Calculated properties

LDA gives a VCr3B3C(010) slab (Amm2, orthorhombic) (5.9 Å thick layer) (remark: doubtful) a vacuum work function of 4.57 eV.